Simulation summary

crystal	theory	calculated direct gap Eg,dir [eV]	observed
cubic lead fluoride	GW (G0W0@PBE)	6.676	band gap 5.0 eV (cubic)